Calculated properties

hexagonal lutetium chloride [P63/m] by PBEsol => volume 24 Å3/atom
rhombohedral CdZnTe2 [R3m], -0.75% biaxial strain in the (0001) plane by LDA (remark: without LO-TO splitting) => highest phonon wavenumber at q = 0 (without LO–TO splitting) 183 cm⁻¹
cubic MgPb2TeO6 by PBEsol => lowest zone-center optical phonon frequency (negative if imaginary) -117.3 cm⁻¹
hexagonal AgSn [P-6m2] by PBEsol => near-Fermi-level density of states (DOS, window half-width ≈ 0.2 eV) 0.343 states/eV per atom, average v_F 12.24 10⁵ m/s
hexagonal TiCrS4 [P-6m2] by rVV10 (remark: doubtful) => ΔH_f -1.0 eV/atom
gallium(II) sulfide, ultrathin sheet by PBEsol => IP 6.3 eV
ScCu2GaO4 [P-3m1] by r2SCAN => elastic stiffness coefficient c33 450.2 GPa, elastic stiffness coefficient c44 25.69 GPa, Poisson's ratio (Hill) 0.347, longitudinal wave speed c_L in a polycrystal 6.551 km s⁻¹, transverse acoustic velocity v_T in polycrystalline form 3.173 km s⁻¹, Debye temperature from elastic constants 466.2 K
rhombohedral Pd4Ga3Si [R3] by PET-MAD-S 1.6 (machine-learned potential) => elastic stiffness coefficient c44 50.04 GPa, Poisson's ratio (Hill) 0.343, longitudinal wave speed c_L in a polycrystal 4.637 km s⁻¹, transverse acoustic velocity v_T in polycrystalline form 2.265 km s⁻¹, Debye temperature from elastic constants 310.6 K
tetragonal PrFe4Ni5Sn2 [P4/mbm] by PBE => a-axis lattice constant 8.385 Å, c-axis lattice parameter 4.892 Å
Ag2Ga2SeTe3 [Pmm2], at 4.5 GPa by PBEsol => near-Fermi-level density of states (DOS, window half-width ≈ 0.2 eV) 0.421 states/eV per atom
orthorhombic TaNbAsP [Imm2] by PBE => volume 17 Å3/atom
tetragonal GaAl4P5 [I-4m2], +1% biaxial strain in the (001) plane by PBE => lowest zone-center optical phonon frequency (negative if imaginary) 90.74 cm⁻¹, relative permittivity ε_r (electronic contribution, averaged over directions) 8.651, orientationally averaged refractive index in the long-wavelength limit 2.941